DFT results

L11 PdAg; r²SCAN, with independent particles; film extinction coefficient at 365 nm: 2.52; film RI at 365 nm: 1.67
thorium nitride chloride (ThNCl) (P4/nmm, No. 129); the Bethe-Salpeter equation for an X-ray absorption spectrum (on r²SCAN's bands); X-ray absorption cross section at the first maximum of the chlorine K edge from the Bethe–Salpeter equation: 0.22 Mb
Ba2Ag2HfSe5 (C2/m, No. 12); r²SCAN+rVV10, harmonic; lowest cell-doubling phonon frequency (r2SCAN, negative if imaginary): 23 cm^-1; r2SCAN frequency of the highest-lying Γ phonon before the LO-TO correction: 203 cm^-1; min ω_opt(Γ) (r2SCAN, < 0 if imaginary): 22 cm^-1; r2SCAN phonon frequency averaged over all modes: 109 cm^-1; DFT-r2SCAN zero point energy: 20.4 meV atom⁻¹; ω_upper/ω_lower of the lowest phonon gap (r2SCAN+vdW, 1 for no gap): 1
langasite-type Sr3Al3TaSi2O14, gap: HSE06, wavelength: 470, thickness: 500; r²SCAN with independent particles and HSE06's gap; polarization anisotropy of the absorption onset: 0.13 eV; α at λ = 470 nm: 0.00 per μm; maximum theoretical power conversion efficiency (PCE) of a solar absorber layer 500 nm thick: 0.0 %; independent-particle electronic dielectric constant: 2.96; νd: 56.5
Fe5B2 (C2/c), (310) surface; r2SCAN; workfunction: 4.54 eV
(100)-oriented La2IrAu surface (P21/m, No. 11); r2SCAN; workfunction: 2.56 eV
Sc2BiO (P4/nmm, No. 129); r2SCAN; E_form: -2.01 eV per atom
CuGaSeS (I212121, No. 24); r²SCAN+rVV10; r2SCAN-BTE κl ∥ a at 300 K: 7.28 W m-1 K-1; r2SCAN lattice thermal conductivity κL in the b direction at 300 K from the phonon Boltzmann equation: 8.03 W m-1 K-1; c-axis κ_lat at 300 K from first-principles Boltzmann transport (r²SCAN): 7.72 W m-1 K-1; Λ50 at 300 K (phonon BTE, r2SCAN): 194.2 nm; directionally averaged lattice thermal conductivity κl at 300 K for a monoisotopic composition (Peierls–Boltzmann equation, r2SCAN): 7.75 W m-1 K-1; four-phonon contribution to the total scattering rate of heat-carrying phonons at 300 K (BTE, r2SCAN): 14.4 %
RaW3O10 (P21/c); r²SCANh, of the electrons alone, at long wavelengths; refractive index anisotropy (Δn): 0.165; n: 1.953
V5SiC2 (Immm, No. 71); r2SCAN; total magnetic moment per atom: 0.00 μ_B/atom
AgInGeSe4 (I-4, No. 82); HSE06 with spin-orbit coupling; DOS effective mass of electrons in the n region: 0.21 mₑ; calculated excess of the smallest direct bandgap over the fundamental bandgap: 0.00 eV
inverse spinel diiron nickel tetraoxide (Imma, No. 74); r²SCAN+U; shear modulus G: 76 GPa; modulus of elasticity in tension: 202 GPa [measured: NiFe2O4 (Fd-3m): Young's modulus 180 GPa; NiFe2O4 (trevorite, Fd-3m): shear modulus 71.3 GPa (ultrasonic)]
BaPdGe2 (Pmmn, No. 59); r2SCAN; calculated density: 6.66 g cm⁻³; energy relative to competing phases: 17 meV atom⁻¹; E_coh: 4.14 eV per atom; Fermi-level density of states: 0.30 per eV per atom
HfVO4 (P2/c); r²SCAN+U; E_form: -3.17 eV per atom
cubic perovskite rubidium nickel trifluoride; r²SCAN+U; E_form: -2.65 eV per atom
Ta6W5Os (Immm, No. 71); r²SCAN+rVV10; mean atomic volume: 16.5 A^3/atom